DFT results

tetragonal CaMgAgInSe4 (space group I-4)
functional: PBEsol+D3
remark: doubtful: it includes the strain energy of another functional's geometry
energy of mixing from Mg2AgInSe4 and Ca2AgInSe4 in the I-42m structure: -2.166 meV/atom